Computed values

gold copper scandium telluride AuCuSc₂Te₄ [No. 121]
functional: PBEsol
atomic volume: 31 Å³ per atom

B4P2AsSb [P-4m2]
functional: LDA
atomic volume: 13 Å³ per atom

Zr-Sc-Ru-Pt compound Zr₃Sc₃Ru₂Pt₄ [No. 139]
functional: PBEsol
atomic volume: 17 Å³ per atom

Pt-Ag compound PtAg₃ [No. 221], P = 8 GPa
functional: HSE06
atomic volume: 16 Å³ per atom